(221̄) monoclinic Cs(NO₃)₂ surface (space group No. 15) / r²SCAN / surface energy σ 0.1 J m⁻²
tetragonal calcium europium oxide (Ca₃EuO₄) (space group No. 123) / the free ion's multiplets / 300 K effective moment of the f-block ion in the free-ion limit 7.9 μ_B